Computed values

Within vdW-DF-C09, a CaLaAlO₄(100) slab [No. 107] (film 3.7 angstroms in thickness) is found to have an IP of 4.61 eV.
A sheet of SnO₂ (tin(IV) oxide) was studied in DFT-PBE, where its electron affinity equals 5.65 eV.
The (001) surface of AlN [Fm-3m] (18.2 Å film) was studied in HSE06@PBE, where its electron affinity equals 1.12 eV. Experimentally, AlN (phase not stated) has an electron affinity of 1.9 eV (clean surface, approximate).
Within r2SCAN+rVV10, La2Ni8AlGa [P-6m2] (remark: doubtful: it includes the strain energy of another functional's geometry) is found to have a formation energy per atom of -0.38 eV per atom.
A (11-20) film of ordered Cd₀.₅Hg₀.₅Te (~9 Å thick ({110} of the parent cubic lattice), outermost Te replaced by Se) was studied in DFT-PBE, where its IP equals 5.30 eV.
Within rev-vdW-DF2, a sheet of 1T-PtSe2 [P-3m1] (4 layers) is found to have a cleavage energy of 0.47 J m⁻².
A neutral vacant Ni site (VNi) in Fe₃Co₂Ni [No. 123] (24 atoms per supercell) was studied in DFT-PBEsol, where its largest displacement of a host atom equals 0.097 Å.
Within DFT-PBEsol, ordered GaP₀.₅As₀.₅ [No. 26] is found to have a highest phonon frequency at q = 0 for the cell used in the calculation of 361.4 cm^-1.
a cubic scandium(III) nitride(001) slab (film 8.9 angstroms in thickness) was studied in DFT-PBEsol, where its specific surface energy equals 1.35 J m⁻².
Within AM05, an As substitutional on O (AsO) (site 4 of 6) in La₃YO₆ [No. 156] (sublattice concentration 1/18) is found to have a total magnetization of the cell of 1.001 μ_B and a maximum spin magnetic moment on a single atom of 0.295 μ_B.
Within DFT-PBE, the (001) surface of Mn2Fe3 [Immm] (18.8 Å film) (remark: doubtful) is found to have a density of states within about 0.2 eV of the Fermi energy of 1.320 states/eV per atom, a spin polarization near E_F of -17.16 % and a maximum spin magnetic moment on a single atom of 2.312 μ_B.
A neutral vacant Sb site (VSb) in NaBeSb [No. 194] (24-atom simulation cell, -1.6% equibiaxial strain parallel to (0001)) was studied in PBE0 (remark: doubtful), where its total magnetization of the cell equals 1 μ_B.
Within RPBE, the (001) surface of MnP-type NiSi [Pnma] (5.6 Å film) (remark: doubtful: it includes the strain energy of another functional's geometry) is found to have a specific surface energy of 1.91 J m⁻².
Within DFT-PBE, LaY₂LuO₆ [No. 8] is found to have an average electron effective mass of 1.38 m_0.
Within PET-OMat-S (machine-learned potential), a TaTiSi₂(100) slab [No. 65] (film 7.1 angstroms in thickness) is found to have a specific surface energy of 1.80 J m⁻².
Within PET-OMAD-S+D3(BJ) (machine-learned potential), Se substituting for Te in Cd3ZnTe4 [P-43m] (1 in 16) is found to have a ΔE_sub of -0.38 eV.